Calculations on Al3InGaP3As2 (Pm) with PBE (remark: doubtful: it includes the strain energy of another functional's geometry) yield an alloy formation enthalpy from the R3m parent compounds In₄GaP₃As₂ and Al₄GaP₃As₂ of 8.460 meV atom⁻¹.
With MS2, we obtain for monoclinic Al₂In₂GaP₃As₂ (Pm, no. 6) (remark: doubtful: it includes the strain energy of another functional's geometry) an alloy formation enthalpy from the R3m parent compounds In₄GaP₃As₂ and Al₄GaP₃As₂ of 5.636 meV atom⁻¹.